First-principles data

cubic SrTiO$_{3}$, lutetium substitutional on titanium (LuTi), 1 in 8
functional: r2SCAN
substitution energy: 2.93 eV

MnNi$_{6}$Ga [#123], iron substitutional on nickel (FeNi) (next to 4 Mn and 8 Ni), 1 in 24
functional: PBEsol
substitution energy: 0.43 eV

Ge$_{3}$Sb$_{2}$SeTe$_{5}$ [#1], tin substitutional on germanium (SnGe) (site 2 of 3), 1 in 9
functional: HSE06
remark: doubtful: it includes the strain energy of another functional's geometry
substitution energy: -0.38 eV

L12 CrPt$_{3}$, rhenium substitutional on chromium (ReCr), 1 in 8
functional: r2SCAN
remark: doubtful
substitution energy: 0.87 eV

wolframite-type InVO4 [P2/c], Cu substituting for In, 1 in 4
functional: HSE06
substitution energy: 4.22 eV

Ti3Cu4 [I4/mmm], Bi substituting for Ti (10-fold site), 1 in 15
functional: r2SCAN
substitution energy: 1.77 eV

TiPdNi$_{2}$Ge$_{2}$ [#99], arsenic substitutional on germanium (AsGe) (next to 4 Ni, 4 Pd and 1 Ti), 1 in 8
functional: LDA
remark: doubtful: it includes the strain energy of another functional's geometry
substitution energy: -0.23 eV

Ba$_{2}$Zn$_{2}$AsSbF$_{2}$ [#99], gallium substitutional on zinc (GaZn), 1 in 8
functional: PET-OMAD-S (machine-learned potential)
substitution energy: 0.22 eV

MgTl$_{2}$MnF$_{6}$ [#225], oxygen substitutional on fluorine (OF), 1 in 18
functional: SOGGA
remark: doubtful: it includes the strain energy of another functional's geometry
substitution energy: 1.81 eV

CN [#58], aluminum substitutional on nitrogen (AlN), 1 in 16
functional: PBEsol
substitution energy: 4.36 eV

CoPtSe$_{4}$, aluminum substitutional on cobalt (AlCo) in a sheet, 1 in 6
functional: BEEF-vdW
remark: doubtful: it includes the strain energy of another functional's geometry
substitution energy: -1.28 eV

6R-TaSe$_{2}$ [#160], manganese substitutional on tantalum (MnTa) (site 2 of 2), 1 in 8
functional: r2SCAN
remark: doubtful: it includes the strain energy of another functional's geometry
substitution energy: 1.20 eV

Nb3WMo2Co7 [R3m], V substituting for Mo (8-fold site), 1 in 8
functional: PBEsol
substitution energy: -0.24 eV

Ni$_{2}$Al$_{9}$ [#14], mercury substitutional on aluminum (HgAl) (site 5 of 5), 1 in 36
functional: PBEsol
substitution energy: 0.61 eV

Ag3PS4 [Pmn21], Ca substituting for Ag (site 2 of 2), 1 in 12
functional: PBEsol
substitution energy: -2.18 eV

luzonite Cu$_{3}$AsS$_{4}$, lead substitutional on copper (PbCu) (site 1 of 2), 1 in 15
functional: r2SCAN
substitution energy: 1.07 eV